Q: What does r2SCAN+rVV10 give for orthorhombic Br$_3$ClPtRb$_2$ in Amm2?
A: The hole effective mass along the a axis is 2.8 m0, the c-axis hole effective mass is 30 m0 and the hole mass along the b-axis is 34 m0.